Calculated properties

Task: estimate the r2SCAN+rVV10 result for Tl3YSc2Se6 [C2/m].
Answer: distance between the nearest scandium and selenium atoms 2.73 Å, distance between the nearest yttrium and selenium atoms 2.84 Å and distance between the nearest thallium and selenium atoms 3.22 Å

Task: estimate the r2SCAN result for RhBiSb [P21/c].
Answer: distance between the nearest rhodium and antimony atoms 2.67 Å and distance between the nearest rhodium and bismuth atoms 2.70 Å

Task: estimate the r2SCAN+rVV10 result for RbNa2SbBr6 [R3].
Answer: distance between the nearest antimony and bromine atoms 2.77 Å, distance between the nearest sodium and bromine atoms 2.88 Å and distance between the nearest rubidium and bromine atoms 3.31 Å

Q: What does r2SCAN+rVV10 give for C12H12Br2N8 [C2/c]?
A: The distance between the nearest carbon and hydrogen atoms is 1.08 Å, the nearest-neighbour N–N distance is 1.31 Å, the distance between the nearest carbon and nitrogen atoms is 1.33 Å, the nearest-neighbour C–C distance is 1.39 Å and the distance between the nearest carbon and bromine atoms is 1.97 Å.